DFT results

When a surface Ni atom (bonded to 6 Al and 4 Ni, and to C of the adsorbate; level with the adsorbate-free surface's top heavy atom; Ni-Al 2.50 to 2.55 Å, Ni-Ni 2.81 to 2.91 Å, Ni-adsorbate C 1.75 Å) beside reacted W(CO)6 (split into C5O5W (on Al and Ni) and CO (on Ni)) on clean NiAl(110) slab (coverage 1.08 per nm²) is calculated with RPBE ΔSCF on r²SCAN+rVV10 geometries (remark: its lab check passed, but had no case like this; other products may be lower), the core-level Ni 2p3/2 binding energy (from the Fermi level, calibrated to one measured line) is 853.68 eV and the core-level Ni 2p3/2 binding-energy shift (relative to the substrate's own line) is 0.80 eV.
We ran RPBE ΔSCF on r²SCAN+rVV10 geometries on a surface Ni atom (bonded to 4 Si, and to In of the adsorbate; level with the adsorbate-free surface's top heavy atom) beside reacted InCl3 (split into In (on Ni) and 3 × Cl (on Si)) on pristine (010) facet of Pnma NiSi (smallest lattice constant b) (coverage 0.89 per nm²) (remark: its lab check passed, but had no case like this; the thin slab distorts; the surface is metastable, as it has a lower form; its calibration, in a metal, may not carry over; other products may be lower) and found that its core-level Ni 2p3/2 binding energy (from the Fermi level, calibrated to one measured line) is 853.15 eV.